At the HSE06 ΔSCF on r2SCAN+rVV10 geometries level, a surface O atom (bonded to Si, and to Si of the adsorbate; 0.1 Å above the adsorbate-free surface's top heavy atom) beside the adsorbed product of the step O-Si(SiCl3)Cl2* + H2O → O-Si(SiCl3)Cl(OH)* + HCl (earlier: Si2Cl6 binds at O-H and loses Cl as HCl; SiCl3 = trichlorosilyl) on hydroxylated α-cristobalite SiO<sub>2</sub>(101) (single silanols, 4.9 OH/nm²) (coverage 0.61 per nm²) (remark: its lab check passed, but had no case like this; the product may have lower forms) shows an O 1s binding energy (referenced to the vacuum level of the adsorbate-free surface, calibrated to one measured line) of 538.06 eV and a ΔBE(O 1s) vs. the substrate peak of 0.11 eV.